NbPtSi [P63mc], keeping the HfPtSi lattice
functional: r2SCAN+rVV10
average DOS within approximately ±0.2 eV of the Fermi level: 0.953 states/eV per atom

CoIrGe2 [Pmn21], -1% uniaxial strain parallel to [010]
functional: DFT-PBEsol
average DOS within approximately ±0.2 eV of the Fermi level: 0.785 states/eV per atom
strain energy: 0.642 meV per atom
uniaxial stress (+ tensile, − compressive): -1.444 GPa

PtPd [P-6m2]
functional: TPSS
average DOS within approximately ±0.2 eV of the Fermi level: 2.003 states/eV per atom
average band velocity magnitude at EF: 2.780 10⁵ m/s
energy per atom referenced to the CuPt-type structure: 50.57 meV per atom

HfSeTe [P3m1], at 1.5 GPa
functional: rVV10
average DOS within approximately ±0.2 eV of the Fermi level: 0.211 states/eV per atom
average band velocity magnitude at EF: 3.539 10⁵ m/s